1. Cr2MoMn [R-3m]: SCAN+rVV10 (remark: doubtful) electronic density of states near the Fermi level (within about 0.4 eV) 0.725 states/eV per atom, spin polarisation in the vicinity of the Fermi level 49.19 %, largest on-site spin moment 3.042 Bohr magnetons
2. Zr6ZnAg [Pm-3]: r2SCAN λ 0.979, electron mean free path λ (300 K) 2.114 nm
3. In₆Sb₂Se₃S [Amm2]: PBEsol cell volume per atom 25.1 A^3/atom
4. CsRbAu₂O₄ [Amm2]: HSE06 calculated minimum direct band gap 3.788 eV
5. AlB2-type tantalum diboride [P6/mmm]: PBEsol (remark: without LO-TO splitting) highest optical phonon frequency at Γ 818 cm^-1
6. InAl₃P₃As [Pmm2], +1.5% biaxial strain in the (001) plane: HISS calculated minimum direct band gap 2.486 eV
7. SrCo2Si2 [I4/mmm], on the lattice of SrCo2Ge2: PBEsol (remark: without LO-TO splitting) highest optical phonon frequency at Γ 375 cm^-1
8. GaAl5N3P3 [P3m1]: rMGGAC (remark: doubtful: the gap is so narrow that the bands may be inverted) orientationally averaged effective hole mass (harmonic average) 0.375 m_0
9. MoPt₃ [I4/mmm]: r2SCAN a 3.880 Å, lattice constant c 8.057 Å, density ρ 18.65 g/cc, average nearest-neighbor distance ⟨d_NN⟩ 2.744 Å
10. Cd2SnS2Te [P3m1]: r2SCAN cell volume per atom 24.1 A^3/atom
11. NbRuSi [P6̄m2], +2% biaxial strain in the (10-10) plane: HSE06 electronic density of states near the Fermi level (within about 0.2 eV) 0.399 states/eV per atom, ⟨v_F⟩ 6.804 10⁵ m/s, elastic strain energy 13.39 meV atom⁻¹, average in-plane stress (tensile positive) 7.202 GPa
12. Li₂CaSe₂ [P3̄m1]: PBEsol calculated minimum direct band gap 3.346 eV
13. CdHgZn₂S₄ [P4̄2m]: SOGGA lowest optical phonon frequency at Γ (imaginary shown as negative) 40.07 cm^-1
14. In₆PAs₅ [P4̄m2]: r2SCAN (remark: doubtful: the gap is so narrow that the bands may be inverted) electron band mass 0.02 m_0
15. Cd₃HgZn₂Te₆ [Cm], +1% biaxial strain in the (100) plane: r2SCAN calculated minimum direct band gap 0.899 eV
16. SrAgNiZn [R3m]: BEEF-vdW cell volume per atom 23.1 A^3/atom
17. Zr₃TaC₂N₂ [R3̄m]: PET-OMat-S (machine-learned potential) bulk modulus 248 GPa
18. MgZn₃Se₂Te₂ [P3m1], -1.2% biaxial strain in the (0001) plane: vdW-DF2 elastic strain energy 2.259 meV atom⁻¹, average in-plane stress (tensile positive) -0.990 GPa
19. CsPbTlCl6 [P312], +2% biaxial strain in the (11-20) plane, other dimensions held: LDA (remark: doubtful: it relaxed to a cell whose proportions differ from the given one's by over 8%) calculated minimum direct band gap 2.052 eV
20. zinc monoxide (ZnO), +1% uniaxial strain along [11-20]: HSE06 calculated minimum direct band gap 2.497 eV, elastic strain energy 0.483 meV atom⁻¹, axial stress under uniaxial loading (tensile positive) 1.301 GPa [experimental value: unstrained ZnO (wurtzite, P63mc): band gap 3.37 eV (bulk)]
21. RbVTe3 [C2221], on the lattice of CsVTe3: HSE06 calculated E_gap 0.00 eV
22. Al₅As₂Sb₃ [Imm2]: r2SCAN density ρ 4.048 g/cc, average nearest-neighbor distance ⟨d_NN⟩ 2.532 Å, a 4.226 Å, length of lattice vector b 21.12 Å, lattice constant c 5.976 Å, average nearest-neighbor distance at the 4-coordinate Al site 2.590 Å
23. Ni₃Sn [P6₃/mmc], +1.6% biaxial strain in the (10-10) plane, other dimensions held: SevenNet-l3i5 (machine-learned potential) elastic strain energy 6.870 meV atom⁻¹, average in-plane stress (tensile positive) 5.095 GPa
24. CaCu3Ge [P4mm]: PBEsol electronic density of states near the Fermi level (within about 0.2 eV) 0.433 states/eV per atom, isotropic shear modulus μ (Hill approximation) 32.54 GPa, isotropic Young's modulus in the Voigt–Reuss–Hill (VRH) scheme 86.62 GPa, elastic stiffness c11 144.8 GPa, elastic stiffness c12 18.05 GPa, elastic stiffness c13 82.82 GPa